{"compound": "acetic acid adsorbed on aminated monoclinic HfO2(001), with 3.8 bridging NH2 and 3.8 bridging OH per nm²", "system": "coverage 0.95 per nm², intact", "method": "r²SCAN+rVV10", "remark": "the surface is metastable, as it has a lower form; at best metastable, as a reacted form is lower in r2SCAN+rVV10; a bond of the surface opens", "min. d(O–Hf), adsorbate O to surface Hf [angstrom]": 2.13, "min. d(C–N), adsorbate C to surface N [angstrom]": 1.49, "shortest H···O hydrogen-bond distance in O-H···O, adsorbate as donor [angstrom]": 2.07, "maximum adsorption-induced C–O bond length change [angstrom]": 0.181, "largest Δd(C-C) on adsorption [angstrom]": 0.022, "maximum adsorption-induced O–H bond length change [angstrom]": 0.008}